Computed values

r2SCAN+rVV10 predicts that a regular Si-O bond near the interface of HfO2/nitrided SiO2 on Si(001) (1.4 Å into the amorphous SiO2 from interface 2, the first interface of SiO2 with HfO2, total charge 0, reaction: Si-O + H2O → Si-OH + H-O) (remark: one path at one site in one model; the reactants have a lower arrangement; not checked against measurements) has a formation energy of the initial state from the neutral site and gas-phase H₂O of -0.46 eV.

RPBE gives an O vacancy near the HfO₂/SiO₂/Si₀.₇₅Ge₀.₂₅(001) interface (Si₀.₇₅Ge₀.₂₅ strained to Si) (0.7 Å into the amorphous SiO2 from interface 1, the upper (001) face of Si0.75Ge0.25 against SiO2, total charge 0, reaction: Si-Si + H2O → Si-OH + H-Si) (remark: one path at one site in one model; not checked against measurements) a formation energy of the initial state from the neutral site and gas-phase H₂O of 0.45 eV, an ETS − E(site⁰) − E(H₂O, gas) of 1.00 eV and an EFS relative to neutral site + H₂O(g) of -0.93 eV.

HISS gives an ordinary Si-O bond near the interface of Si₄O₅N₂ with Si(001) (1.4 Å into the amorphous Si4O5N2 from interface 1, total charge 0, reaction: among the atoms of Si-O + H2O, a step that breaks O-H and forms Si-O and O-H) (remark: one path at one site in one model; an end point may not be fully relaxed; not checked against measurements) a formation energy of the initial state from the neutral site and gas-phase H₂O of -0.21 eV and an EFS relative to neutral site + H₂O(g) of 0.63 eV.

DFT-r2SCAN predicts that an ordinary Si-O bond near the interface of SiO₂ with Si(001) (0.5 Å into the Si from interface 1, total charge 0, reaction: Si-O + H2O → Si-OH + H-O) (remark: one path at one site in one model; not checked against measurements) has a formation energy of the initial state from the neutral site and gas-phase H₂O of -0.26 eV, an ETS − E(site⁰) − E(H₂O, gas) of 1.25 eV and an EFS relative to neutral site + H₂O(g) of 0.49 eV.